optB88-vdW predicts that Ca4LaY3Ir4Zn4 (C2) (remark: doubtful: it includes the strain energy of another functional's geometry) has an energy of mixing from CaLaIrZn and CaYIrZn in the Amm2 structure of 1.752 meV/atom.